Calculated properties

With PBE, we obtain for tetragonal Ni<sub>5</sub>Cd<sub>4</sub>Ga (P4/m) a DOS within ~0.2 eV of E<sub>F</sub> of 0.585 states/eV per atom.